First-principles data

Within r2SCAN+rVV10, Bi₂Ge₃S₆ (R3m) is found to have a spin polarisation of the current, negative for the minority spin of 0.00 %, a root-mean-square Fermi velocity of 3.13 10⁵ m/s, a lowest plasma frequency of any direction of 0.57 eV, a resistivity times mean free path of 85.9 10⁻¹⁶ Ω m², a resistivity times mean free path, along the best axis of 61.1 10⁻¹⁶ Ω m² and a resistivity times mean free path, along the worst axis of 449.7 10⁻¹⁶ Ω m². Ni₂SbTe (P6̄m2) was studied in r2SCAN, where its spin polarisation of the current, negative for the minority spin equals 0.00 %, its lowest plasma frequency of any direction equals 5.15 eV, its highest plasma frequency of any direction equals 5.54 eV, its resistivity times mean free path equals 10.4 10⁻¹⁶ Ω m², its resistivity times mean free path, along the best axis equals 10.0 10⁻¹⁶ Ω m² and its resistivity times mean free path, along the worst axis equals 11.2 10⁻¹⁶ Ω m². Within r2SCAN, SrPtZn (Pnma) is found to have a spin polarisation of the current, negative for the minority spin of 0.00 %, a lowest plasma frequency of any direction of 3.77 eV, a highest plasma frequency of any direction of 4.58 eV, a resistivity times mean free path of 20.6 10⁻¹⁶ Ω m², a resistivity times mean free path, along the best axis of 16.9 10⁻¹⁶ Ω m² and a resistivity times mean free path, along the worst axis of 24.1 10⁻¹⁶ Ω m². Within r2SCAN, Pt₂AgCd₄ (R3̄m) is found to have a spin polarisation of the current, negative for the minority spin of 0.00 %, a lowest plasma frequency of any direction of 6.13 eV, a highest plasma frequency of any direction of 6.64 eV, a resistivity times mean free path of 11.9 10⁻¹⁶ Ω m², a resistivity times mean free path, along the best axis of 11.4 10⁻¹⁶ Ω m² and a resistivity times mean free path, along the worst axis of 12.9 10⁻¹⁶ Ω m².